Formula; Space group; Case; Theory; Result
Sr2Co(BO3)2; C2/m; at 300 K; r2SCAN+U; "lattice thermal conductivity κ_L 3.4 W/m·K; κ_L (isotopically pure) 3.5 W/m·K; phonon thermal conductivity κ_ph in grains of size 100 nm 2.8 W/m·K; lattice contribution to the thermal diffusivity 1.4 mm²/s; heat-capacity-weighted mean anharmonic linewidth relative to frequency (%) 2.5; cubic anharmonic force as a percentage of the harmonic force at classical thermal displacements 14"
AuPd8Ti2; C2/m; Mössbauer hyperfine parameters of 197Au; r2SCAN; "quadrupolar splitting for Au -0.73 mm/s; main component V_zz of the EFG tensor at Au -6.42 ×10²¹ V/m²; Au-site field-gradient asymmetry parameter 0.69"
Rb3CoF6 (rubidium hexafluorocobaltate(III)); P-1; -; r2SCAN+U; "main component V_zz of the EFG tensor at Co 23.1 ×10²¹ V/m²; highest nuclear quadrupole resonance frequency of cobalt 50.2 MHz"
Gd2O2IBr; P4mm; -; r2SCAN+rVV10; Curie point 2.1 K
CeIrH6; R-3m; -; r2SCAN; "main component V_zz of the EFG tensor at Ir -3.89 ×10²¹ V/m²; Ir-site field-gradient asymmetry parameter 0.00; abs(C_Q) for Ir 76.7 MHz; highest nuclear quadrupole resonance frequency of iridium 38.3 MHz"
RbCrS2O8; P-3; T = 600 K; r2SCAN+U; "4ph percentage of the scattering rate of heat-carrying modes 25; 100 × κ_C/(κ_P + κ_C) 26"
Co3Al3Si; R-3m; -; r2SCAN; redness (a*) 2
GaAuLa2; P21/m; -; r2SCAN; "main component V_zz of the EFG tensor at Au 33.8 ×10²¹ V/m²; Au-site field-gradient asymmetry parameter 0.02; abs(C_Q) for Au 447 MHz; highest nuclear quadrupole resonance frequency of gold 223 MHz"
Cs3B6H12Se4Br; P63mc; T = 300 K; r2SCAN; "grain-interior phonon thermal conductivity parallel to a at 100 nm grain size 0.33 W/m·K; intragranular κ_lat along the b axis (grain size 100 nm) 0.33 W/m·K; c-axis κ_ph within one 100 nm crystallite 0.47 W/m·K"
MnV5; Cmmm; -; r2SCAN+SOC; "magnetocrystalline anisotropy constant 0.011 MJ/m³; MCA energy 0.0014 meV per magnetic atom"
TiLa2BaN4; Cmcm; -; HSE06+SOC; "intrinsic a-axis conductivity normalised by the relaxation time τ at 900 K 0.00011 ×10¹⁸ per Ω m s; σ_b/τ (undoped, 900 K) 7.3e-05 ×10¹⁸ per Ω m s; conductivity-to-relaxation-time ratio (undoped, c direction, 900 K) 7.6e-05 ×10¹⁸ per Ω m s"
Pt5VGe; P4/mmm; -; r2SCAN+SOC; "orbital magnetic moment of germanium with spins along c -0.003 Bohr magnetons; μ_orb of Ge (spins ∥ a) 0.000 Bohr magnetons"